NH4InBr4 (I41/a)
functional: r²SCAN+rVV10 shifted to the HSE06 gap
refractive index n (λ → ∞): 1.79
high-frequency dielectric constant ε∞: 3.22
optical constant n at 589 nm: 1.84
optical anisotropy Δn in the long-wavelength limit: 0.004
birefringence at a wavelength of 589 nm: 0.006
Abbe number Vd: 25

Ho7FeI12 (R-3)
functional: r²SCAN+rVV10
5d-projected electron count per Ho site in the occupied bands: 2.1
3d-projected electron count per Fe site in the occupied bands: 6.9
occupied Fe 3d band centre relative to the VBM: -1.39 eV
5p-projected electron count per I site in the occupied bands: 5.3
occupied I 5p band centre relative to the VBM: -4.34 eV